compound & space group & system & theory & calculated band gap E$_g$ [eV] \\
\hline
MgS & P6$_3$mc & - & HSE06@PBE & 4.49 \\
TaNiSi & P-62m & - & DFT-PBEsol & 0.00 \\
Rh$_2$CoAl(11-20) slab & P3m1 & 4.0 Å thick film & DFT-PBEsol & 0.00 \\
Ga$_3$Al$_2$AsP$_3$Sb & C2 & - & DFT-HSE06 & 1.55 \\
La2AlGa & Cmcm & - & HSE12s & 0.00 \\
NaLiBe$_2$As$_2$(11-20) slab & P-3m1 & 7.6 Å thick film & sX-LDA & 1.75 \\
WPt$_5$(010) slab & Cmmm & 17.6 Å thick film & DFT-HSE06 & 0.00 \\
Ti$_2$RuAu(110) slab & P4/mmm & 8.6 Å thick film & DFT-PBEsol & 0.00 \\